Simulation summary

Task: estimate the PW91 result for As1 Ga1 In1 N1 (space group R3m).
Answer: heat of formation 0.10 eV atom⁻¹

Task: estimate the SevenNet-l3i5 (machine-learned potential) result for Pb4S3Se (space group C2/m).
Answer: minimum optical phonon frequency ω_min at the Γ point (imaginary modes negative) 23.10 cm⁻¹

Q: What does GGA-PBE give for indium aluminum gallium oxide (InAl₂GaO₆) (space group R3) ((0001) in-plane biaxial strain of +1%)?
A: The minimum optical phonon frequency ω_min at the Γ point (imaginary modes negative) is 151.2 cm⁻¹, the direction-averaged optical dielectric constant is 4.075, the long-wavelength index of refraction (isotropic average) is 2.019 and the optical anisotropy Δn (n_e − n_o) is -0.056.

Task: estimate the PET-OMat-S (machine-learned potential) result for lithium tin tungsten sulfide (Li₂SnWS₆) (space group R3).
Answer: heat of formation -0.64 eV atom⁻¹

Task: estimate the r²SCAN result for vanadium ruthenium silicide (VRuSi) (space group F4̄3m) (with the lattice vectors of VNiSi).
Answer: mean density of states in a window of roughly ±0.2 eV centred on E_F 1.226 states/eV per atom and mean carrier speed at the Fermi energy 2.786 10⁵ m/s

Q: What does GGA-PBEsol give for platinum palladium silicide (PtPdSi₂) (space group Pmn2₁) ((010) in-plane biaxial strain of -1%)?
A: The mean density of states in a window of roughly ±0.2 eV centred on E_F is 0.256 states/eV per atom, the energy difference ΔE with respect to the unstrained lattice is 2.800 meV atom⁻¹ and the mean in-plane stress σ_∥ (positive = tensile) is -2.842 GPa.

Q: What does PBE+U give for sodium iron titanium oxide (NaFeTi₃O₈) (space group Cm)?
A: The magnetization M is 0.00 μ_B/atom.

Q: What does DFT-LDA give for CaMgAsCl (space group Pmm2) (remark: without LO-TO splitting)?
A: The top zone-centre optical mode is 340 cm⁻¹.